First-principles data

bare monoclinic ZrO2(-111), ordered monolayer of the carboxylic acid C13H23F3O2 (R-COOH → RCOO* + H*, R = 12,12,12-trifluorododecyl, H* on a surface anion), 4.51 molecules per nm², 2 per cell
functional: rev-vdW-DF2
remark: this kind of calculation missed its lab check; such tilts were far too large
mean tilt of the tails from the surface normal: 40.5 degrees

uncovered (10-10) surface of hexagonal wurtzite-type ZnO, ordered monolayer of the phosphonic acid C11H23O3P (R-PO(OH)2 → RPO3H* + H*, R = undec-10-enyl, H* on a surface anion), packing density 3.98 molecules/nm², 2 per supercell
functional: rev-vdW-DF2
remark: this kind of calculation missed its lab check; such tilts were far too large; a proton has passed between the heads, so the equation gives their average form
mean tilt of the tails from the surface normal: 45 degrees